| Formula | Method | Remark | E_elec(products) − E_elec(reactants) [eV] | Reaction free energy at 200 °C with each gas at 1 bar [eV] | Reaction free energy at 300 °C with each gas at 1 bar [eV] | Reaction free energy at 400 °C with each gas at 1 bar [eV] |
|---|---|---|---|---|---|---|
| reaction PtF6(g) + 3/2 (CH3)2NNH2(g) → Pt(s) + CH3NCH2(g) + HCN(g) + 1/2 N2(g) + 6 HF(g) | optB88-vdW//rev-vdW-DF2 | this method missed its lab check, putting depositions too far uphill | -6.41 | -10.97 | -11.83 | -12.70 |